When interstitial Ru in InAl3As4 (P-43m) (an ordered alloy, with the pure elements as reservoirs) is calculated with DFT-HSE06 (remark: a lower state may be missing; a hybrid suits this metal reservoir poorly; not checked against measurements), the defect formation energy with E<sub>F</sub> halfway between the VBM and CBM is 1.97 eV, the energetically most favorable charge state, Fermi level halfway between VBM and CBM is 0.00 e, the defect formation energy at the valence band maximum (q = +2) is 0.71 eV, the defect formation energy at the valence band maximum (q = +1) is 1.11 eV, the defect formation energy at the valence band maximum (q = 0) is 1.97 eV and the defect formation energy at the valence band maximum (q = -2) is 6.02 eV. When a surface O atom (bonded to H and Si, and to Si of the adsorbate; donating an H bond to O; level with the adsorbate-free surface's top heavy atom) beside intact adsorbed SiCl2 on Si(100)-(2×1), with one OH and one H on each dimer, and every OH on the same side of the row (coverage 0.85 per nm²) is calculated with PBEsol ΔSCF on r²SCAN+rVV10 geometries (remark: its lab check passed, but had no case like this; the surface is metastable, as it has a lower form; at best metastable, as a reacted form is lower), the O 1s core ionization energy (relative to the vacuum level of the surface with no adsorbate, calibrated using one experimental peak) is 537.64 eV. We ran DFT-r2SCAN on Ga at the Al position complexed with Zn at the Al position (Ga<sub>Al</sub>–Zn<sub>Al</sub>) in AlN (charge -1) (remark: such values missed their lab check, which had only other elements) and found that its initial-state Al 2p core-level binding-energy shift relative to the perfect crystal, averaged over 4 atoms 2.7 Å from the defect center is -0.64 eV, its Al 2p binding energy shift relative to defect-free bulk in the initial-state approximation (single atom 3.8 Å from the defect centre) is -0.56 eV and its initial-state Al 2p core-level binding-energy shift relative to the perfect crystal, averaged over 2 atoms 4.4 Å from the defect center is -0.56 eV. We ran rev-vdW-DF2 on r²SCAN+rVV10 geometries on the reaction Sr-O + H2 → Sr-H + H-O of one molecule with one Sr-O bond in SrTiO<sub>3</sub> glass (at one 2.59 Å bond picked as typical, with the attacked Sr bonded to 7 O, and the leaving O to 1 Ti and 3 Sr at angles of 89°, 97° and 110° to the bond) (remark: not checked against measurements; a learned potential made the glass; other bonds change too; the search is unsure in glasses with a metal) and found that its reactant complex energy with respect to the isolated molecule and the empty glass is 0.56 eV. When the band of the rock of CH2 bonded to C and Ir (mixed with the rock of CH3 bonded to C; one mode per cell) at the reacting site after the step ZnEt2 → ZnEt* + Et* on bare Ir(111) (1.0 nm² cell) is calculated with r²SCAN+rVV10 (remark: not checked against measurements; noisy force constants; the product may have lower forms), the surface-normal component of the infrared intensity per cell is 0.0 km/mol. When an O atom (neighbours Ga at 1.85 Å (which has 4 O), Ga at 1.88 Å (4 O), Ga at 1.97 Å (5 O); 2.89 Å from the defect) at interstitial H (charge -1; as H on metal; nearest metals Ga at 1.7 Å, In at 1.9 Å, Ga at 3.0 Å, Ga at 3.3 Å and In at 3.3 Å) in amorphous indium-gallium oxide (1:2 In:Ga) is calculated with r²SCAN ΔSCF (remark: not checked against measurements; a learned potential made the glass; usually not the lowest form at this charge; without the cell's charged background, about 0.2 eV higher per unit of positive charge), the XPS chemical shift ΔE<sub>b</sub> of the O 1s level relative to its mean in the defect-free film is 0.43 eV. When Mo interstitial migration in NbB<sub>2</sub> (P6/mmm) is calculated with DFT-r2SCAN, the net Bader charge of the Mo atom in the transition state is 0.19 e, the m_Mo at the TS is 0 Bohr magnetons, the defect relaxation volume in the saddle-point configuration is 26.2 Å3, the shortest Mo-B interatomic distance at the saddle point is 2.07 angstrom and the shortest Mo-Nb interatomic distance at the saddle point is 2.17 angstrom. We ran HSE06 on r²SCAN geometries (VASP) on interstitial Na atom at a coherent twin interface on the (111) plane of BP (F-43m) (a rotation twin, charge +1) (remark: not checked against measurements; uncertain by about 0.005 eV from the potential step across the fault) and found that its minimum segregation energy over sites in the planar fault, for the side of the polar fault on which the defect has the lower energy, negative if bound to the fault is -0.981 eV. We ran RPBE on S-for-Si substitution at the (211) twin boundary in C11b WSi<sub>2</sub> (one solute atom per 0.85 nm²) (remark: not checked against measurements) and found that its segregation energy at the most stable site, relative to a substitutional site in bulk WSi<sub>2</sub> (negative = favorable segregation) is -1.23 eV. We ran ωB97X-D3(BJ) on gaseous Co(CO)(NO)(NMe3)⁻ (doublet, anion of: carbonyl(nitrosyl)(trimethylamine)cobalt) and found that its Hirshfeld spin density on NO is 1.60 and its Hirshfeld α−β population on the NMe3 ligand is 0.06. When the band of the antisymmetric C-H stretch of CH3 bonded to Si (2 modes per cell) at the reacting site after the step SiMe3(NMe2) → SiMe3* + NMe2* on adsorbate-free W(110) (1.1 nm² cell) is calculated with r²SCAN+rVV10 (remark: not checked against measurements; the product may have lower forms), the surface-normal component of the infrared intensity per cell is 3.6 km/mol. We ran G0W0@r²SCAN + r²SCAN relaxation energies on P at the O position (P<sub>O</sub>) in MgZnO<sub>2</sub> (Pmc2<sub>1</sub>) (an ordered alloy, on the 2a site with 2 Mg + 2 Zn neighbours at a mean 1.98 Å) (remark: an unsure finite-size correction; the host's gap may be too narrow; not converged with the cell's size; not checked against measurements) and found that its (+3/+1) defect level above the top of the valence band is 2.17 eV.